| Crystal | Case | Theory | Remark | Result |
|---|---|---|---|---|
| α-cristobalite SiO2(101) with 4.9 Cl per nm² | reaction Ru(tmm)(CO)3 → Ru(tmm)(CO)2* + CO (Ru(tmm)(CO)3 = tricarbonyl(trimethylenemethane)ruthenium), 1.63 nm² cell | rev-vdW-DF2//r²SCAN+rVV10 | r2SCAN+rVV10 missed its lab check on barriers | activation barrier relative to the adsorbed state 1.82 eV; apparent activation energy relative to the separated reactants 1.46 eV |
| amorphous Si3N4 with surface densities of 4.3 NH2 and 4.3 NH per nm² | reaction NH2* + nPrCOOH → C4H7O2* + NH3 (nPrCOOH = butanoic acid), 1.16 nm² cell | rev-vdW-DF2//r²SCAN+rVV10 | r2SCAN+rVV10 missed its lab check on barriers; its edge-sharing tetrahedra may be unusually reactive; one patch of a glass that a learned potential made; the slab has a lower form | activation barrier relative to the adsorbed state 0.90 eV; apparent activation energy relative to the separated reactants -0.13 eV |
| hydroxylated beta-Ga2O3 (010) surface with 5.8 terminal and 5.8 bridging OH groups per square nanometre | reaction O-H* + Hf(NEtMe)4 → O-Hf(NEtMe)3* + HNEtMe (first ligand exchange), 1.37 nm² cell | HSE06-D3(BJ)//r²SCAN+rVV10 | r2SCAN+rVV10 missed its lab check on barriers; a barrierless path may exist; a lower path may exist | E_a from the adsorbed state 0.12 eV; TS energy vs. separated reactants -1.53 eV; reverse activation energy from the adsorbed products 0.80 eV; overall kinetic barrier for reaction and desorption (largest cumulative climb between any state and a later one) 0.71 eV |
| 2×1-reconstructed Ge(100) with each dimer atom terminated by one H | reaction Ge-H* + Hf(NEtMe)4 → Ge-Hf(NEtMe)3* + HNEtMe (ligand exchange on a hydrogen-ended surface), 1.28 nm² cell | rev-vdW-DF2//r²SCAN+rVV10 | not checked against measurements; a lower path may exist | E_a from the adsorbed state 0.26 eV; TS energy vs. separated reactants -0.50 eV; reverse activation energy from the adsorbed products 0.36 eV; overall kinetic barrier for reaction and desorption (largest cumulative climb between any state and a later one) 0.35 eV |
| bare Si(001)-2×1 surface | reaction BH3(g) → BH2* + H* (dissociative adsorption) at neighbouring atoms of two dimers in one row (bare Ge and bare Ge), 2.36 nm² cell | rev-vdW-DF2//r²SCAN+rVV10 | r2SCAN+rVV10 missed its lab check on barriers; a higher saddle may lie on the way | E_a from the adsorbed state 1.01 eV; TS energy vs. separated reactants -0.62 eV; reverse barrier height E_b,rev 0.25 eV |
| otherwise H-covered Si(001)-2×1 with rebonded SB steps | reaction Ge2H6(g) → GeH3* + GeH3* (dissociative adsorption) at two neighbouring rebonded atoms at a step's foot (bare Si and bare Si), 4.73 nm² cell | HSE06-D3(BJ)//r²SCAN+rVV10 | r2SCAN+rVV10 missed its lab check on barriers | E_a from the adsorbed state 0.39 eV; TS energy vs. separated reactants -0.24 eV; energetic span of the reaction path (largest rise from any state to a later one) 0.39 eV |
| amorphous-phase Zn2SiO4 | reaction Si-O + H2O → Si-OH + H-O of one molecule with one Si-O bond, at one 1.6 Å bond picked for a low transition state, with the attacked Si bonded to 4 O, and the leaving O to 1 Si and 1 Zn at an angle of 109° to the bond | r²SCAN on r²SCAN+rVV10 geometries | barely checked against measurements; a learned potential made the glass; other bonds change too; probably about 0.2 eV too low, to judge by coupled cluster on molecules; the search is unsure in glasses with a metal; the highest of 2 saddles; includes the molecule's move from another atom, where it may react more easily | activation energy relative to the molecule's lowest-energy state next to the bond 0.79 eV |
| clean InN(10-10) surface | reaction Ga (adatom) + In (top layer) → Ga (top layer) + In (adatom) (an adatom's exchange into the top layer), 1.61 nm² cell | RPBE//r²SCAN+rVV10 | not checked against measurements | activation energy E_a 1.16 eV; reverse barrier height E_b,rev 2.20 eV |
| a-Al2O3 (7.2 OH/nm²) | reaction O-H* + Ru(cymene)(chd) → O-Ru(chd)(cymene·H)* (Ru(cymene)(chd) = (1,3-cyclohexadiene)(p-cymene)ruthenium), 1.11 nm² cell | r²SCAN+rVV10 | this method missed its lab check on barriers; a lower path may exist; an approximate top, which may be no true saddle; crowded by its periodic images; includes a surface proton's move; one patch of a glass that a learned potential made; the slab has a lower form | activation barrier relative to the adsorbed state 2.09 eV |
| a-HfO2 (6.7 OH/nm²) | reaction OH* + CF3C2H4SH → C3H4F3S* + H2O, 1.19 nm² cell | rev-vdW-DF2//r²SCAN+rVV10 | r2SCAN+rVV10 missed its lab check on barriers; one patch of a glass that a learned potential made | activation barrier relative to the adsorbed state 0.16 eV; apparent activation energy relative to the separated reactants -0.75 eV |
| H-passivated GaN(000-1) | reaction Al(CH3)3(g) + H* → Al(CH3)2* + CH4(g) (exchange with a surface group; the molecule's C atom bonds to the surface group's H atom, and the rest of the molecule stays on the surface) at a surface N atom, H on three top atoms in four, 1.05 nm² cell | r²SCAN+rVV10 | not checked against measurements | E_a from the adsorbed state 1.38 eV; TS energy vs. separated reactants -0.93 eV; reverse activation energy from the adsorbed products 0.96 eV |
| bare TiN(100) | reaction ZnEt2 → C4H9Zn* + H* (by C-H scission, on the surface's metal atoms; ZnEt2 = diethylzinc), 1.16 nm² cell | optB88-vdW//r²SCAN+rVV10 | r2SCAN+rVV10 missed its lab check on barriers | activation barrier relative to the adsorbed state 1.75 eV; apparent activation energy relative to the separated reactants 0.72 eV |
| hydroxylated m-ZrO2(-111) with 4.5 bridging OH/nm² | reaction O-H* + RuCpEt(CO)2 → O-RuEt(CO)2* + CpH (RuCpEt(CO)2 = dicarbonyl(cyclopentadienyl)(ethyl)ruthenium), 1.33 nm² cell | optB88-vdW//r²SCAN+rVV10 | r2SCAN+rVV10 missed its lab check on barriers | activation barrier relative to the adsorbed state 1.14 eV; apparent activation energy relative to the separated reactants 0.19 eV |
| clean (0001) surface of cobalt | reaction Ru(EtCp)2 → Ru(EtCp)* + EtCp* (Ru(EtCp)2 = bis(ethylcyclopentadienyl)ruthenium), 0.84 nm² cell | optB88-vdW//r²SCAN+rVV10 | r2SCAN+rVV10 missed its lab check on barriers; a higher saddle may lie on the way; a lower, reacted state exists; crowded by its periodic images | activation barrier relative to the adsorbed state 0.68 eV |
| clean GaAs(001)-β2(2×4) | reaction Zn(CH3)2(g) → ZnCH3* + CH3* (dissociative adsorption) at the two atoms of one dimer (bare As and bare As), the dimer is a top one, 2.55 nm² cell | r²SCAN+rVV10 | this method missed its lab check on barriers; a lower path may exist | E_a from the adsorbed state 1.67 eV; TS energy vs. separated reactants 1.18 eV; reverse barrier height E_b,rev 1.93 eV; energetic span of the reaction path (largest rise from any state to a later one) 1.67 eV |
| clean (110) surface of molybdenum | reaction SiMe3(NHSiMe3) → hmds* + H* (by N-H scission; SiMe3(NHSiMe3) = hexamethyldisilazane), 1.12 nm² cell | rev-vdW-DF2//r²SCAN+rVV10 | r2SCAN+rVV10 missed its lab check on barriers | activation barrier relative to the adsorbed state 0.68 eV; apparent activation energy relative to the separated reactants -0.18 eV |